* NdGaGe₂O₇ (P2₁/c, No. 14): r2SCAN meta-GGA (remark: 4f moments left out) magnetic moment 0.00 μ_B/atom
* Sc11ThN12 (P4/mmm): r2SCAN meta-GGA magnetic moment 0.00 μ_B/atom
* RbTlLaYSe4 (P2/m): r2SCAN+rVV10 magnetic moment 0.00 μ_B/atom
* WMoO6 (P21/m): r2SCAN+rVV10 magnetic moment 0.00 μ_B/atom
* Li₃Ga₃As₄O₁₂ (P2₁2₁2, No. 18): r2SCAN meta-GGA magnetic moment 0.00 μ_B/atom
* Ir₂Si₃ (P3̄m1, No. 164): r2SCAN meta-GGA magnetic moment 0.00 μ_B/atom
* Li₉MgIrPd₇In₆ (P2, No. 3): r2SCAN+rVV10 magnetic moment 0.00 μ_B/atom
* Ag₂₄TaO₄(PO₄)₇ (I23, No. 197): r2SCANh magnetic moment 0.00 μ_B/atom
* ZnP₃Br₂ (I4̄2d, No. 122): r2SCAN meta-GGA magnetic moment 0.00 μ_B/atom
* digallium tritelluride (I4̄, No. 82): r2SCAN+rVV10 magnetic moment 0.00 μ_B/atom
* Cd₄Ta₂O₉ (Cc, No. 9): r2SCAN meta-GGA magnetic moment 0.00 μ_B/atom
* Ba2Sr2BiNi8V7O32 (P1): r2SCAN+U magnetic moment 0.00 μ_B/atom